DFT results

1. K2GeAs2 in Ibam, holes: HSE06 with spin–orbit coupling peak thermoelectric power factor per relaxation time at 300 K 8.9 ×10¹⁰ W/(m K² s), peak thermoelectric power factor per relaxation time at 600 K 21 ×10¹⁰ W/(m K² s), peak thermoelectric power factor per relaxation time at 900 K 29 ×10¹⁰ W/(m K² s)
2. ordered ZnSe<sub>0.2</sub>S<sub>0.8</sub> in I-4m2, tetragonal, electrons as charge carriers: HSE06 with spin–orbit coupling peak thermoelectric power factor per relaxation time at 300 K 1.8 ×10¹⁰ W/(m K² s), peak thermoelectric power factor per relaxation time at 600 K 4.8 ×10¹⁰ W/(m K² s), peak thermoelectric power factor per relaxation time at 900 K 8.7 ×10¹⁰ W/(m K² s)
3. Au<sub>2</sub>BaS<sub>4</sub>Si in I222, orthorhombic, holes: r2SCAN with spin–orbit coupling peak thermoelectric power factor per relaxation time at 300 K 3.5 ×10¹⁰ W/(m K² s), peak thermoelectric power factor per relaxation time at 600 K 9.1 ×10¹⁰ W/(m K² s), peak thermoelectric power factor per relaxation time at 900 K 15 ×10¹⁰ W/(m K² s)
4. H<sub>4</sub>Na<sub>2</sub>Pt in I4/mmm, tetragonal, electrons as charge carriers: r2SCAN with spin–orbit coupling largest ratio of power factor to scattering time at 900 K with a thermopower of at least 100 μV/K in magnitude 17 ×10¹⁰ W/(m K² s)
5. ordered Ga<sub>0.75</sub>Al<sub>0.25</sub>N in P-43m, cubic, holes: HSE06 with spin–orbit coupling peak thermoelectric power factor per relaxation time at 300 K 29 ×10¹⁰ W/(m K² s), peak thermoelectric power factor per relaxation time at 600 K 72 ×10¹⁰ W/(m K² s), peak thermoelectric power factor per relaxation time at 900 K 110 ×10¹⁰ W/(m K² s)
6. VFeRuAl in F-43m, electrons: r2SCAN with spin–orbit coupling (remark: The undoped crystal's own electrons and holes change the coefficient by 10 μV/K or more up to 10²⁰ per cm³ at 300 K, up to 10²⁰ at 600 K and up to 10²¹ at 900 K, and the second set's often at heavier doping and lower temperature too. Those values hang on the overlap, and on giving electrons and holes the same relaxation time. HSE06 gives these bands a gap of 0.71 eV) peak thermoelectric power factor per relaxation time at 300 K 4.1 ×10¹⁰ W/(m K² s), peak thermoelectric power factor per relaxation time at 600 K 13 ×10¹⁰ W/(m K² s), peak thermoelectric power factor per relaxation time at 900 K 20 ×10¹⁰ W/(m K² s)
7. Zn2SiTe4 in I-42m, electrons: HSE06 with spin–orbit coupling peak thermoelectric power factor per relaxation time at 300 K 4.8 ×10¹⁰ W/(m K² s), peak thermoelectric power factor per relaxation time at 600 K 18 ×10¹⁰ W/(m K² s), peak thermoelectric power factor per relaxation time at 900 K 33 ×10¹⁰ W/(m K² s)
8. Ca<sub>2</sub>O<sub>8</sub>Pd<sub>3</sub> in R-3m, rhombohedral, electrons as charge carriers: r2SCAN with spin–orbit coupling (remark: The undoped crystal's own electrons and holes change the coefficient by 10 μV/K or more up to 10¹⁸ per cm³ at 900 K, and the second set's often at heavier doping and lower temperature too. Those values hang on the gap, and on giving electrons and holes the same relaxation time. r2SCAN usually makes a gap too narrow. HSE06 gives these bands a gap of 2.78 eV) peak thermoelectric power factor per relaxation time at 300 K 24 ×10¹⁰ W/(m K² s), peak thermoelectric power factor per relaxation time at 600 K 34 ×10¹⁰ W/(m K² s), peak thermoelectric power factor per relaxation time at 900 K 37 ×10¹⁰ W/(m K² s)